DFT results

With PET-OMat-S (machine-learned potential), we obtain for the Ni5As (110) surface (C2/m) (d_slab = 8.1 Å) an E_surf of 1.6 J/m2.